First-principles data

Compound, Case, Theory, Remark, Result
amorphous SiO2 film surface with an areal OH density of 4.1/nm², "reaction O-H* + Ru(chd)(CO)3 → O-Ru(CO)3(chd·H)* (Ru(chd)(CO)3 = tricarbonyl(1,3-cyclohexadiene)ruthenium) at a full inhibitor layer of butylphosphonic acid (bound by BuPO3H2 + OH* → PC4H10O3* + H2O; 3.4 per nm²), in-plane cell area 1.45 nm²", optB88-vdW//r2SCAN+rVV10, "not checked against measurements; from a constrained structure, not a true saddle; one patch of a glass that a learned potential made; the slab has a lower form", "ETS relative to the separated reactants 4.31 eV; activation energy from the adsorbed state 5.31 eV; increase in TS energy caused by the inhibitor, relative to the uninhibited surface, each at its best site 4.66 eV"
amorphous Si3N4 with 4.3 NH2 and 4.3 NH per 100 Å² of surface, "reaction [C4H11O3Si]* + Ru(tmm)(CO)3 → [C4H11O3Si]Ru(tmm)(CO)2* + CO (Ru(tmm)(CO)3 = tricarbonyl(trimethylenemethane)ruthenium) at a full inhibitor layer of butyltrihydroxysilane (bound by Si(nBu)(OH)3 + NH2* → SiC4H11O3* + NH3; 3.4 per nm²), in-plane cell area 1.16 nm²", ωB97M-V//r2SCAN+rVV10, not checked against measurements; its edge-sharing tetrahedra may be unusually reactive; one patch of a glass that a learned potential made; the slab has a lower form, "ETS relative to the separated reactants 1.41 eV; activation energy from the adsorbed state 2.03 eV; ΔEr for forming the adsorbed products from the non-interacting reactants 0.89 eV; ΔE, separated reactants → separated products 0.94 eV"
clean (0001) facet of Ru, "reaction Ru(dmbd)(CO)3 → Ru(dmbd)(CO)3* (between the inhibitors; Ru(dmbd)(CO)3 = tricarbonyl(2,3-dimethylbutadiene)ruthenium) at a full inhibitor layer of butanal (bound by butanal → C4H7O* + ½ H2; 3.8 per nm²), less one molecule per cell,, in-plane cell area 1.57 nm²", r2SCAN+rVV10, "not checked against measurements; the inhibitors move aside, over an unknown barrier; the top may be a constrained point on the way into the layer", ETS relative to the separated reactants 0.10 eV; activation energy from the adsorbed state 1.32 eV